{"formula": "Np1 Tc2", "sg": "I4₁/amd", "xc": "r²SCAN", "remark": "the magnetic order is undecided", "net magnetization [Bohr magnetons per atom]": 1.0}
{"formula": "H1 Ti1", "sg": "P4/nmm", "xc": "r²SCAN", "net magnetization [Bohr magnetons per atom]": 0.0}
{"formula": "La2PtCuGe6", "sg": "P4mm", "xc": "r²SCAN", "net magnetization [Bohr magnetons per atom]": 0.0}
{"formula": "Bi1 I1 O2 Pb1", "sg": "Cmcm", "xc": "r2SCAN+rVV10", "net magnetization [Bohr magnetons per atom]": 0.0}
{"formula": "Br1 Cl1 F4 Sr3", "sg": "Cmmm", "xc": "PBE", "net magnetization [Bohr magnetons per atom]": 0.0}
{"formula": "SbI3Cl6", "sg": "C2/m", "xc": "HSEsol", "net magnetization [Bohr magnetons per atom]": 0.0}
{"formula": "As2 Fe1 Rb1 Zn1", "sg": "I4̄m2", "xc": "r2SCANh", "net magnetization [Bohr magnetons per atom]": 0.0}
{"formula": "Na2 Ta1 Te4 Tl1", "sg": "I4̄2m", "xc": "r2SCAN+rVV10", "net magnetization [Bohr magnetons per atom]": 0.0}
{"formula": "Li2 Pt1 Sb1", "sg": "F4̄3m", "xc": "r²SCAN", "net magnetization [Bohr magnetons per atom]": 0.0}
{"formula": "I3 O13 Tl1 V2", "sg": "Ima2", "xc": "r2SCAN+rVV10", "net magnetization [Bohr magnetons per atom]": 0.0}
{"formula": "K1 Pt2 S3", "sg": "R3̄m", "xc": "HSEsol", "net magnetization [Bohr magnetons per atom]": 0.0}
{"formula": "Ba4 Co2 O10 Sr3", "sg": "Immm", "xc": "r²SCAN", "net magnetization [Bohr magnetons per atom]": 0.0}
{"formula": "Al2 O7 Si2", "sg": "C2/m", "xc": "r²SCAN", "net magnetization [Bohr magnetons per atom]": 0.0}
{"formula": "Cu1 Mg1 Rh2", "sg": "Fm3̄m", "xc": "PBE", "net magnetization [Bohr magnetons per atom]": 0.0}
{"formula": "KCuF4", "sg": "I4/mcm", "xc": "r²SCAN", "net magnetization [Bohr magnetons per atom]": 0.0}
{"formula": "Mn1 O4 W1", "sg": "P2/c", "xc": "HSE06", "net magnetization [Bohr magnetons per atom]": 0.0}